We ran r²SCAN on chalcopyrite CuGaTe$_2$ (under uniaxial strain of +3% in the [110] direction, other dimensions fixed) (remark: without LO-TO splitting) and found that its highest optical phonon frequency at Γ is 199 1/cm.